{"compound": "Mo3BN5", "space_group": "Pbam", "method": "DFT (r2SCAN)", "density ρ [g/cc]": 6.91, "energy above the lowest-energy combination of other phases [meV/atom]": 215, "cohesive energy (E_coh) [eV/atom]": 5.75, "density of states at the Fermi level [per eV per atom]": 0.29}
{"compound": "monoclinic AlRhO3", "space_group": "C2/m", "method": "r2SCAN+U", "density ρ [g/cc]": 5.60}
{"compound": "CoAuO2", "space_group": "P63/mmc", "method": "DFT (r2SCAN)", "density ρ [g/cc]": 10.92, "energy above the lowest-energy combination of other phases [meV/atom]": -69, "cohesive energy (E_coh) [eV/atom]": 4.38}
{"compound": "tetragonal SrFeAsO", "space_group": "I-4m2", "method": "DFT (r2SCAN)", "density ρ [g/cc]": 5.42, "energy above the lowest-energy combination of other phases [meV/atom]": 115, "cohesive energy (E_coh) [eV/atom]": 4.48, "density of states at the Fermi level [per eV per atom]": 0.26}
{"compound": "orthorhombic Ca3RuO5", "space_group": "P2_12_12_1", "method": "DFT (r2SCAN)", "density ρ [g/cc]": 4.09, "energy above the lowest-energy combination of other phases [meV/atom]": 110, "cohesive energy (E_coh) [eV/atom]": 5.45}
{"compound": "trigonal Be3Sb2P4", "space_group": "P-3m1", "method": "r2SCAN+rVV10", "density ρ [g/cc]": 3.83, "energy above the lowest-energy combination of other phases [meV/atom]": 205, "cohesive energy (E_coh) [eV/atom]": 3.58, "density of states at the Fermi level [per eV per atom]": 0.21}
{"compound": "HfZrCo4Si2", "space_group": "P4/mmm", "method": "DFT (r2SCAN)", "density ρ [g/cc]": 8.90, "energy above the lowest-energy combination of other phases [meV/atom]": 85, "cohesive energy (E_coh) [eV/atom]": 5.59, "density of states at the Fermi level [per eV per atom]": 0.18}
{"compound": "Mn4PbAs2", "space_group": "P63/mmc", "method": "SCAN", "density ρ [g/cc]": 7.27, "density of states at the Fermi level [per eV per atom]": 0.55}
{"compound": "tetragonal SrMn2Co2GaAl2As", "space_group": "P4mm", "method": "DFT (r2SCAN)", "density ρ [g/cc]": 5.79, "cohesive energy (E_coh) [eV/atom]": 3.83, "density of states at the Fermi level [per eV per atom]": 0.30}
{"compound": "trigonal NbWMn6", "space_group": "P3m1", "method": "DFT (r2SCAN)", "density ρ [g/cc]": 8.98, "energy above the lowest-energy combination of other phases [meV/atom]": 74, "cohesive energy (E_coh) [eV/atom]": 4.17, "density of states at the Fermi level [per eV per atom]": 0.71}
{"compound": "Mg3SbP", "space_group": "P21212", "method": "r2SCAN+rVV10", "density ρ [g/cc]": 2.99, "energy above the lowest-energy combination of other phases [meV/atom]": 33, "cohesive energy (E_coh) [eV/atom]": 2.98}
{"compound": "tetragonal BaCaS2", "space_group": "P4/n", "method": "DFT (r2SCAN)", "density ρ [g/cc]": 3.53, "energy above the lowest-energy combination of other phases [meV/atom]": 90, "cohesive energy (E_coh) [eV/atom]": 4.86}
{"compound": "simple cubic Bi", "space_group": "Pm-3m", "method": "r2SCAN+rVV10", "density ρ [g/cc]": 10.24, "energy above the lowest-energy combination of other phases [meV/atom]": 54, "cohesive energy (E_coh) [eV/atom]": 2.47, "density of states at the Fermi level [per eV per atom]": 0.53, "experiment": "Bi (R-3m): cohesive energy 209.6 kJ/mol, or 2.172 eV per atom (sublimation enthalpy at 298 K); Bi (trigonal, R-3m): density 9.79 g/cm³ (single crystal, 295 K)"}
{"compound": "GdHfB4", "space_group": "P6/mmm", "method": "DFT (r2SCAN)", "density ρ [g/cc]": 9.48, "energy above the lowest-energy combination of other phases [meV/atom]": 10, "cohesive energy (E_coh) [eV/atom]": 6.67, "density of states at the Fermi level [per eV per atom]": 0.19}
{"compound": "triclinic Mg3O2(SeO3)", "space_group": "P-1", "method": "r2SCAN+rVV10", "density ρ [g/cc]": 3.86, "energy above the lowest-energy combination of other phases [meV/atom]": 108, "cohesive energy (E_coh) [eV/atom]": 4.74}
{"compound": "hexagonal NbB2", "method": "DFT (r2SCAN)", "density ρ [g/cc]": 6.87, "energy above the lowest-energy combination of other phases [meV/atom]": 2, "cohesive energy (E_coh) [eV/atom]": 7.03, "density of states at the Fermi level [per eV per atom]": 0.33, "experiment": "density 6.97 g/cm³ (hexagonal), cohesive energy 480.3 kcal/mol (derived from the formation enthalpy)"}